formula & symmetry & case & method & remark & energy of formation [eV/atom] \\
\hline
In$_{4}$TeSe$_{2}$S & - & 2D slab & GAM & doubtful: it includes the strain energy of another functional's geometry & -0.30 \\
Ca$_{3}$Zn$_{2}$Ge$_{4}$ & C2/m, No. 12 & - & PET-OMAD-S (machine-learned potential) & - & -0.54 \\
MgHgBeS$_{3}$ & P3m1, No. 156 & - & GGA-PBEsol & - & -0.77 \\
Pb$_{3}$P$_{2}$Se$_{6}$ & P-3, No. 147 & - & MS2 & doubtful: it includes the strain energy of another functional's geometry & -0.27 \\